According to r²SCAN+rVV10, the etch step (*O)2SiCl2 + Cl2(g) → (*O)SiCl3 + *OCl (Cl2 breaking the Si-O back bond; once the site has reacted with 1 HCl) on α-cristobalite SiO2(101) surface with a coverage of 4.9 Cl/nm² (lateral cell size: 1.63 nm²) (remark: not checked against measurements) has an adsorption energy before reaction (negative if bound) of -0.28 eV and a reaction energy (from the separated reactants to the product) of 1.22 eV.

According to r²SCAN+rVV10, the ligand transfer F* + HI → I* + HF, which hands I to a top La atom (originally bonded to 9 F) on (0001) LaF3 (in-plane supercell area: 1.33 nm2) (remark: not checked against measurements; other bonds change too) has an adsorption energy before reaction (negative if bound) of -0.38 eV, a reaction energy (from the separated reactants to the separated products) of -0.15 eV, a reaction energy (from the separated reactants to the adsorbed products, before desorption) of -0.71 eV and a desorption energy of the gaseous product of 0.56 eV.